formula	method	remark	nearest-neighbour distance to Pt at the saddle point for the most facile hop [Å]	perpendicular height at the transition state for the most favourable hop, referenced to the clean surface's highest atom [Å]	Bader charge at the saddle point for the most favorable hop [e]	magnitude of the adatom's Hirshfeld magnetic moment (spin only) at the easiest hop's transition state [Bohr magnetons]
isolated Co atom on Pt(111) precovered with 1/4 monolayer of S	r2SCAN+rVV10	the added element's arrangement is assumed	2.37	0.36	0.69	2.23